Simulation summary

With r²SCAN+D4, we obtain for Cs2AuCuTeSe (C2/m) (2 + 2 superlattice) (remark: doubtful) a mh* (harmonic average over directions) of 0.465 m0. Calculations on TiZrMg2O6 (R3) (m/n superlattice, m = 1, n = 1) with SevenNet-l3i5 (machine-learned potential) yield a formation enthalpy of -2.98 eV per atom. Calculations on Na2TiAlTe4 (P-3m1) (1 + 1 superlattice) with MACE-MPA-0 (machine-learned potential) yield a Hill-averaged shear modulus GH of 15.25 GPa, an E_Hill of 39.00 GPa, a C11 of 60.76 GPa, a C12 of 22.38 GPa, a C13 of 15.94 GPa and a C33 of 40.91 GPa. Measurements on HgSe (F-43m) find a bulk modulus of 53.8 GPa. Calculations on zincblende HgSe with DFT-LDA yield an incompressibility of 58 GPa. With HSE06 hybrid DFT, we obtain for CsPbAs (R3m) a cell length a of 4.378 Å, a lattice parameter c of 20.69 Å, a D_calc of 6.020 g/cc, a ⟨dNN⟩ of 3.063 Å and a mean bond length at the As site for 3-fold coordination of 2.847 Å. With MACE-MPA-0 (machine-learned potential), we obtain for GaAlIn2N3As (P3m1) (m/n superlattice, m = 1, n = 1) a volume of 16.1 Å³ per atom. Calculations on NbTaHf2Si2 (Pma2) (m/n superlattice, m = 1, n = 1) with HSE06 hybrid DFT yield a DOS within ~0.4 eV of EF of 0.421 states/eV per atom. With DFT (PBEsol), we obtain for Fe6Sc2N (P4/mmm) a magnetic moment per atom of 1.05 μB/atom.